Calculated properties

- Ba4S3Te [Pmmm]: LDA volume 33 Å³/atom
- ZnSiPSb [Cc, monoclinic], under biaxial strain of -0.75% in the (001) plane: r²SCAN (remark: doubtful) mean electronic relative permittivity 12.23, long-wavelength refractive index (mean over directions) 3.498
- Cd$_2$GeSe$_4$ [I$\bar{4}$2m, tetragonal], under biaxial strain of +1.6% in the (001) plane: mTASK calculated smallest direct gap 2.912 eV
- MgBiO$_3$ [R$\bar{3}$, rhombohedral], under biaxial strain of +2% in the (10$\bar{1}$0) plane: r²SCAN (remark: without LO-TO splitting) top optical phonon 555 cm-1
- Y$_2$AsN [P4/mmm, tetragonal]: WC lowest optical phonon at the zone centre (negative if imaginary) -174.1 cm⁻¹
- ZnIr2S4 [Fd-3m]: PBEsol volume 18 Å³/atom
- Pt$_2$CuLi [Pmmm, orthorhombic]: HISS+SOC calculated band gap 0.0 eV
- Ca$_2$BiTaO$_6$ [R$\bar{3}$, rhombohedral]: PBEsol elastic Debye temperature 422.7 K
- IrRh$_3$Cu [Cm, monoclinic]: r²SCAN volume 13 Å³/atom
- CuScAl4O8 [R3m]: HSEsol calculated smallest direct gap 3.014 eV, shear modulus (Hill average) 95.61 GPa, Young's modulus (Hill average) 247.8 GPa, elastic constant C11 331.9 GPa, elastic constant C12 125.2 GPa, elastic constant C13 125.7 GPa
- VTa$_4$NbC$_6$ [P3m1, trigonal]: rMS-RPBEl density of states within about 0.4 eV of the Fermi level 0.358 states/eV per atom
- LuCuAl [P63/mmc]: r²SCAN energy of formation -0.4 eV/atom